Simulation summary

Q: What does MACE-MPA-0 (machine-learned potential) give for Co₅NiPt₂ [Amm2]?
A: The formation energy referenced to the Cmmm phases of Co₅Pt₃ and Co₅Ni₃ is 4.207 meV/atom.